Calculated properties

Task: estimate the r2SCAN with HSE06 band edges result for interstitial Fe in monoclinic ZrO2 (space group P21/c) (remark: a lower state may be missing; a charge may not be stable; a further charge may be stable).
Answer: lowest stable charge -2 e

Task: estimate the HSE06 result for the Si interstitial in cadmoselite (CdSe) (remark: a lower state may be missing; a further charge may be stable; this method missed its lab check).
Answer: lowest stable charge 0.00 e